DFT-PBEsol predicts that MgCdZnSe3 [P3m1, No. 156] has a density of 4.750 g/cm³, a mean distance to the nearest neighbour of 2.520 Å, a lattice constant a of 4.156 Å, a lattice constant c of 10.26 Å and a mean distance from the Se site to its 4 nearest neighbours of 2.554 Å.
DFT-PBEsol predicts that Ir6TaGeSi [P-6, No. 174] has a density of 18.61 g/cm³, a mean distance to the nearest neighbour of 2.571 Å, a lattice constant a of 7.290 Å, a lattice constant c of 2.782 Å and a mean distance from the Ir site to its first shell of neighbours of 2.728 Å.
DFT (r2SCAN) gives Sb5AlAs6 [P-4m2] (at 6 GPa) a density of 5.732 g/cm³, a mean distance to the nearest neighbour of 2.608 Å and a mean distance from the Sb site to its 4 nearest neighbours of 2.693 Å.
DFT (r2SCAN) predicts that AlGaNAs [Pm, No. 6] has a density of 4.376 g/cm³ and a mean distance to the nearest neighbour of 2.033 Å.